Computed values

| Formula | Symmetry | Method | Remark | Calculated band gap [eV] |
|---|---|---|---|---|
| cubic Sr2MnVO6 | Fm-3m | TPSS | doubtful | 0.00 |